1. tetragonal Mn₂B (I4/mcm, No. 140), (101)-oriented surface, 4.8 Å thick film: r²SCAN (remark: doubtful: it includes the strain energy of another functional's geometry) surface energy σ 3.73 J m⁻²